Calculations on the gas-phase dissociative ionization e⁻ + InMe(SiH3) → In(SiH3) + CH3⁺ + 2 e⁻ with r2SCAN-D4//ωB97X-D3(BJ) (remark: not checked against measurements) yield a thermochemical threshold energy at 0 K of 11.39 eV.
Calculations on cleavage along a (111) plane doped with In at Au sites in Au (gold) [#225] (Γ_In = 3.39 nm⁻² (1 per 4 primitive 2D cells), cell charge q = 0, cleaved between atomic planes spaced by 2.38 Å) with RPBE on rescaled r2SCAN geometries (remark: not checked against measurements) yield a relaxed work of separation (both faces together) of 0.832 J/m².
Calculations on the dissociative attachment process e + WCl4(NH2) → Cl⁻ + WCl3(NH2) in the gas phase with ωB97M-V//ωB97X-D3(BJ) (remark: not checked against measurements) yield a thermochemical threshold energy at 0 K of -0.34 eV.
Calculations on MgCp2 adsorbed on bare Ir(111) (coverage 0.98 per nm², intact) with vdW-DF2 (remark: the same calculation in r2SCAN+rVV10 missed its lab check; partly dissociated, with a bond stretched by over 18%) yield an adsorption energy (negative if bound) of -1.02 eV.
With rev-vdW-DF2//r2SCAN+rVV10, we obtain for the etch step (*N)3Si(NH2) + HF(g) + H2O(g) → (*N)2SiF(NH2) + *NH + H2O(g) (HF breaking the Si-N back bond, with H2O as the proton's relay) on amorphous Si3N4 with 4.3 NH2 and 4.3 NH per nm² (at the Si that starts bonded to N at 1.73, N at 1.73, N at 1.79 and N at 1.79 Å, whose 1.79 Å bond breaks, 1.16 nm² cell) (remark: r2SCAN+rVV10 missed its lab check on barriers; a higher saddle may lie on the way; a lower path may exist; its edge-sharing tetrahedra may be unusually reactive; one patch of a glass that a learned potential made; one site of one small amorphous model; the surface is metastable, as it has a lower form) an activation barrier (from the adsorbed state) of 1.25 eV, a transition-state energy (relative to the separated reactants) of -0.43 eV and a reverse barrier (from the adsorbed products) of 0.51 eV.
Calculations on adsorbed O atom on (CH3)3CN-precovered Mo(110), (CH3)3CN precoverage 1.7 × 10¹⁴ cm⁻² (slab area 1.75 × 10⁻¹⁴ cm² per cell) with optB88-vdW//rev-vdW-DF2 (remark: the same calculation in rev-vdW-DF2 missed its lab check on clean surfaces) yield a formation energy (against H2O(g) and H2(g)) of -1.98 eV.
Calculations on solid Sn(tBu)2(C5H4NSe)2 (C5H4NSe has SMILES [Se-]c1ccccn1) (molecular crystal, space group C2, 1 formula unit per primitive cell) with rev-vdW-DF2 yield a mean Sn-Se bond length of 2.678 Å, a mean Sn-C bond length of 2.260 Å, a shortest intermolecular Se-H contact of 2.87 Å, a shortest intermolecular C-H contact of 2.86 Å and a shortest intermolecular H-H contact of 2.30 Å.
Calculations on the reaction SiMe2(NMe2)2 → SiMe2(NMe2)* + NMe2* (SiMe2(NMe2)2 = bis(dimethylamino)dimethylsilane) on clean Ru(0001) surface (1.01 nm² of surface per supercell) with RPBE//r2SCAN+rVV10 (remark: r2SCAN+rVV10 missed its lab check on barriers) yield an activation barrier (from the adsorbed state) of 0.85 eV and a transition-state energy (relative to the separated reactants) of 1.70 eV.